Simulation summary

| Formula | Case | Theory | Remark | Minimum log10 ratio of the uptake rate on Cu(111) to that on Si3N4 at 250 °C | Minimum log10 ratio of the uptake rate on Cu(111) to that on Si3N4 at 350 °C | Upper end of the range of log10(rate on Cu(111) / rate on Si3N4) for uptake at 250 °C | Upper end of the range of log10(rate on Cu(111) / rate on Si3N4) for uptake at 350 °C |
|---|---|---|---|---|---|---|---|
| bare Cu(111) against amorphous Si3N4 having 4.3 NH2 and 4.3 NH sites per nm² | initial uptake of tetrakis(tert-butoxo)hafnium with no inhibitor, precursor at 10 Pa | transition-state theory on rev-vdW-DF2//r2SCAN+rVV10 (no better than guessing on published processes) | this method missed its lab check on sticking probabilities; first steps on ideal surfaces, not a film's selectivity; one patch of a glass that a learned potential made; the limits are for a further step that takes 1 s or no time; the slab has a lower form; this approach missed its lab check on selectivity | -3.2 | -4.1 | -0.3 | 0.2 |